At the r²SCAN+D3(BJ) level, AlGaInP3 [P3m1, no. 156] (+1.6% [0001] uniaxial strain) (remark: doubtful) shows an electron band mass of 0.15 m0.